Computed values

We ran r2SCAN on the 121Sb Mössbauer spectrum of Ti7Nb3Ga3Sb3 (P-62m) and found that its chemical isomer shift of antimony with respect to InSb is 2.35 mm/s, its e²qQ for Sb is 5.57 mm/s, its zz component of the Sb electric-field-gradient tensor in its principal axis system is -12.7 ×10²¹ V/m² and its quadrupole asymmetry parameter for antimony is 0.46. When the 121Sb Mössbauer spectrum of Rh2PdSb (I4/mmm) is calculated with r2SCAN, the chemical isomer shift of antimony with respect to InSb is 2.70 mm/s, the e²qQ for Sb is 2.05 mm/s, the zz component of the Sb electric-field-gradient tensor in its principal axis system is -4.69 ×10²¹ V/m² and the quadrupole asymmetry parameter for antimony is 0.00.